First-principles data

BaNi3Cu2 [P6/mmm] / HSE06 hybrid DFT / mean atomic volume: 15.5 Å^3/atom